With r2SCAN+rVV10, we obtain for the band of the Si-H stretch of SiH bonded to three Si (one mode per cell) at the reacting site before the step Si-H* + HfCl4 → Si-HfCl3* + HCl on Si(110) with 100% of its topmost atoms present as Si–H (one H each) (supercell cross-section 1.3 nm²) (remark: not checked against measurements; this method's intensities are noisy on Si and Ge, and weak ones by twofold or more) an infrared band strength per cell for out-of-plane polarisation of 9.4 km/mol.

With PBEsol, we obtain for the band of the bend of OH bonded to Si (the 2nd highest in wavenumber of 3 such; one mode per cell) at the reacting site after the step O-SiH2I* + H2O → O-SiH2(OH)* + HI (earlier: SiH2I2 binds at O-H and loses I as HI) on α-cristobalite SiO2(101) with 4.9 single silanols per nm² (1.6 nm² cell) (remark: not checked against measurements; the product may have lower forms; rough, from few k-points) an I_IR per cell (in-plane, x + y) of 160 km/mol.

With rev-vdW-DF2, we obtain for the band of the antisymmetric N-H stretch of hydrogen-bonded NH2 bonded to Hf and Si (one mode per cell) at the reacting site before the step N-HfCl3* + NH3 → N-HfCl2(NH2)* + HCl (earlier: HfCl4 binds at N-H and loses Cl as HCl) on β-Si3N4(0001) with 6.0 NH2 and 6.0 NH per nm² (1.5 nm² cell) (remark: not checked against measurements) an infrared band strength per cell for out-of-plane polarisation of 24 km/mol.